Calculated properties

compound, symmetry, theory, result
SiGeS2, Cm, r²SCAN+D3(BJ), ρ_calc 2.982 g/cm³; average nearest-neighbor distance ⟨dNN⟩ 2.193 Å; mean interatomic distance between silicon and its 4 nearest neighbouring atoms 2.286 Å; mean interatomic distance between germanium and its 4 nearest neighbouring atoms 2.319 Å
Cd8Zn2SeS7Te2, No. 5, DFT-r2SCAN, ρ_calc 5.026 g/cm³; average nearest-neighbor distance ⟨dNN⟩ 2.533 Å; length of lattice vector a 5.948 Å; lattice constant b 29.67 Å; lattice constant c 5.948 Å; angle between the a and c axes of the conventional cell 90.14 °
Ti4Ta3CrN6, No. 12, DFT-r2SCAN, ρ_calc 9.476 g/cm³; average nearest-neighbor distance ⟨dNN⟩ 2.082 Å; length of lattice vector a 6.004 Å; lattice constant b 8.427 Å; lattice constant c 6.029 Å; angle between the a and c axes of the conventional cell 90.42 °
Au4In2SnSb, No. 25, DFT-r2SCAN, ρ_calc 11.97 g/cm³; average nearest-neighbor distance ⟨dNN⟩ 2.800 Å; mean interatomic distance between indium and its 7 nearest neighbouring atoms 2.994 Å; mean interatomic distance between tin and its 7 nearest neighbouring atoms 2.964 Å
Ba3AsO, No. 221, DFT-r2SCAN, ρ_calc 5.622 g/cm³; average nearest-neighbor distance ⟨dNN⟩ 2.867 Å; mean interatomic distance between arsenic and its 12 nearest neighbouring atoms 3.745 Å
Sn2Ge2SeS5, P21, r²SCAN+rVV10, ρ_calc 4.129 g/cm³; average nearest-neighbor distance ⟨dNN⟩ 2.321 Å; length of lattice vector a 6.864 Å; lattice constant b 10.17 Å; lattice constant c 7.425 Å; angle between the a and c axes of the conventional cell 105.2 °
Al2Ga4NP3As2, No. 6, DFT-r2SCAN, ρ_calc 4.211 g/cm³; average nearest-neighbor distance ⟨dNN⟩ 2.229 Å; length of lattice vector a 6.575 Å; lattice constant b 3.814 Å; lattice constant c 9.272 Å; angle between the a and c axes of the conventional cell 90.53 °
RuCo4InGa2, No. 139, DFT-PBEsol, ρ_calc 9.950 g/cm³; average nearest-neighbor distance ⟨dNN⟩ 2.504 Å; length of lattice vector a 3.863 Å; lattice constant c 26.44 Å; mean interatomic distance between gallium and its 12 nearest neighbouring atoms 2.594 Å; mean interatomic distance between indium and its 12 nearest neighbouring atoms 2.651 Å
Hf4Pd2Ag5Au, No. 107, DFT-r2SCAN, ρ_calc 12.88 g/cm³; average nearest-neighbor distance ⟨dNN⟩ 2.826 Å; length of lattice vector a 4.945 Å; lattice constant c 17.54 Å; mean interatomic distance between gold and its 10 nearest neighbouring atoms 2.897 Å; mean interatomic distance between silver and its 10 nearest neighbouring atoms 2.891 Å
Ti2Cr2CuTe8, No. 44, DFT-r2SCAN, ρ_calc 6.125 g/cm³; average nearest-neighbor distance ⟨dNN⟩ 2.645 Å; length of lattice vector a 7.800 Å; lattice constant b 8.032 Å; lattice constant c 11.11 Å; mean interatomic distance between titanium and its 6 nearest neighbouring atoms 2.782 Å
Ir4Ni2Pd3, No. 71, DFT-r2SCAN, ρ_calc 16.28 g/cm³; average nearest-neighbor distance ⟨dNN⟩ 2.616 Å; length of lattice vector a 3.764 Å; lattice constant b 8.002 Å; lattice constant c 8.166 Å; mean interatomic distance between nickel and its 12 nearest neighbouring atoms 2.682 Å
Ag3PSe4, No. 121, DFT-HSE06, ρ_calc 5.466 g/cm³; average nearest-neighbor distance ⟨dNN⟩ 2.393 Å; length of lattice vector a 5.978 Å; lattice constant c 11.40 Å; mean interatomic distance between silver and its 4 nearest neighbouring atoms 2.675 Å
K2OsO2F4, No. 12, DFT-HSE06, ρ_calc 4.463 g/cm³; angle between the a and c axes of the conventional cell 92.88 °
ZrPtNiPd3, No. 160, DFT-r2SCAN, ρ_calc 12.01 g/cm³; average nearest-neighbor distance ⟨dNN⟩ 2.618 Å; length of lattice vector a 5.173 Å; lattice constant c 11.88 Å; mean interatomic distance between nickel and its 6 nearest neighbouring atoms 2.481 Å; mean interatomic distance between palladium and its 6 nearest neighbouring atoms 2.551 Å
Bi4P4TeS3, Pm, DFT-PBEsol, ρ_calc 7.088 g/cm³; average nearest-neighbor distance ⟨dNN⟩ 2.614 Å; length of lattice vector a 7.681 Å; lattice constant b 3.729 Å; lattice constant c 9.679 Å; angle between the a and c axes of the conventional cell 90.18 °
Al2GeSe, No. 47, DFT-r2SCAN, ρ_calc 4.514 g/cm³; average nearest-neighbor distance ⟨dNN⟩ 2.641 Å; mean interatomic distance between aluminum and its 6 nearest neighbouring atoms 2.668 Å